DFT results

Compound & Space group & System & Method & Remark & ¹¹⁹Sn isotropic hyperfine parameter [MHz] & Axial component b of the tin-119 hyperfine tensor (A∥ = A_iso + 2b) [MHz] \\
\hline
rutile SnO2 & P42/mnm & Sc on Sn's site, charge 0, spin 1/2, about Cs symmetry, nucleus: Sn with 6 O at 2.01 to 2.18 Å, 2.18 Å from the atom with the most spin & DD-PBE0 on HSE06 geometries & the isotropic part lacks core polarization & 101 & 5.44 \\